α-cristobalite SiO2(101) slab terminated by 4.9 single Si–OH groups per nm² of surface, etch step (*O)SiF3 + HCl(g) + NH3(g) → *OH + NH3(g) + SiClF3(g) (HCl breaking the last Si-O back bond, with NH3 as the proton's relay; once the site has reacted with 2 HF), simulation cell of 1.63 nm² / HSE06-D3(BJ)//r2SCAN+rVV10 with a CCSD(T) cluster correction (remark: not checked against measurements; a better way to the gas may need less) / desorption energy E_des of both gas-phase products: 1.06 eV